HSE06-D3(BJ)//r2SCAN+rVV10 gives the etch step (*Si)3SiI + HI(g) → (*Si)2SiI2 + *SiH (HI breaking the Si-Si back bond) on H/Si(111) at a coverage of one H on every top-layer Si atom (1.15 nm² cell) (remark: its k-points omit Γ, so the gap may be too wide) a calculated gap of the thin slab with its surface states (before the step) of 1.85 eV, a highest occupied level of the slab (before the step, relative to vacuum) of -5.48 eV, a lowest unoccupied level of the slab (before the step, relative to vacuum) of -3.63 eV and a calculated gap of the thin slab with its surface states (with the products adsorbed) of 1.89 eV.
HSE06-D3(BJ)//r2SCAN+rVV10 predicts that the etch step (*O)3SiF + CF2(g) → (*O)2SiF-CF2-*O (CF2 inserting into the Si-O back bond) on OH-terminated amorphous SiO2 (4.1 OH nm⁻²) (at a site with one Si that starts bonded to F at 1.58, O at 1.60, O at 1.61 and O at 1.63 Å, whose 1.60 Å bond breaks, 1.45 nm² cell) (remark: one patch of a glass that a learned potential made; one site of one small amorphous model; the reference surface relaxed to a lower form; the surface is metastable, as it has a lower form) has a calculated gap of the thin slab with its surface states (before the step) of 7.36 eV, a highest occupied level of the slab (before the step, relative to vacuum) of -9.27 eV, a lowest unoccupied level of the slab (before the step, relative to vacuum) of -1.91 eV, a calculated gap of the thin slab with its surface states (at the transition state) of 5.80 eV and a calculated gap of the thin slab with its surface states (with the products adsorbed) of 7.33 eV.
HSE06-D3(BJ)//r2SCAN+rVV10 predicts that the etch step *Al + *OH + HF(g) + NH3(g) → *Al-F + H2O(g) + NH3(g) (HF turning OH into H2O, with NH3 as the proton's relay) on hydroxylated α-Al2O3(1-102), with 4.1 terminal OH and 4.1 bridging OH per nm² (1.22 nm² cell) (remark: the saddle covers only a later part of the step) has a calculated gap of the thin slab with its surface states (at the transition state) of 6.01 eV.
r2SCAN+rVV10 gives the reaction NH2* + H2O2 → OOH* + NH3 (surface group's replacement) on amorphous Si3N4 with 4.3 NH2 and 4.3 NH per nm² (1.16 nm² cell) (remark: one patch of a glass that a learned potential made) a calculated gap of the thin slab with its surface states (before the step) of 3.74 eV.